DFT results

We ran transition-state theory on optB88-vdW//r2SCAN+rVV10 (no better than guessing on published processes) on the initial uptake of Mo(C6H6)2 after the inhibitor aniline (100 Pa; a full layer wherever it stays) on bare TiN(100) versus amorphous Al2O3 with 7.2 OH per nm² (precursor at 10 Pa) (remark: r2SCAN+rVV10 missed its lab check on sticking probabilities; first steps on ideal surfaces, not a film's selectivity; one patch of a glass that a learned potential made; the slab has a lower form; this approach missed its lab check on selectivity; uptake on TiN(100) is rough) and found that its log10(rate on TiN(100) / rate on Al2O3) at 150 °C is -34.3.